Calculated properties

β-Si3N4(0001) with 6.0 F and 6.0 NH per nm², reaction Si* + F* + Hacnac(g) → Si(acnac)* + HF(g) (acnac = 4-iminopent-2-en-2-olate) at a top Si atom (originally bonded to 3 N and 1 F), 1.50 nm² cell
functional: HSE06-D3(BJ)//r²SCAN+rVV10
remark: not checked against measurements
reaction energy of the ligand uptake step: 0.56 eV

cubic SrTiO3:Mo (Pm-3m) with Mo_Ti on 3.7% of Ti sites, 6.2×10²⁰ cm⁻³, periodic array of neutral dopants, at the undoped r2SCAN lattice, site symmetry 4/mmm, no spin-orbit coupling
functional: LAK on r²SCAN geometries
remark: not checked against measurements; another form is close in energy, and other methods may prefer it
computed majority-channel Mo d gap-level centroid, E − E_VBM: 2.02 eV
computed bottom edge of the Mo d level (majority spin) in the gap relative to the VBM: 1.92 eV
computed maximum energy of the majority-spin Mo d-derived gap states above the VBM: 2.08 eV
filling fraction of the majority-spin Mo d state in the bandgap: 100 %
Mo character of the majority spin in-gap Mo d level: 58 %

NbN in P-6m2, hexagonal, interstitial Ti (Ti_i)
functional: RPBE on r²SCAN geometries
remark: not checked against measurements
E_sol(Ti) vs. bulk Ti: 8.99 eV

gas-phase dissociative ionization e⁻ + LaPhCl2 → LaPhCl⁺ + Cl + 2 e⁻
functional: r²SCAN-D4//ωB97X-D3(BJ)
remark: not checked against measurements
reaction threshold energy from thermochemistry at 0 K: 10.56 eV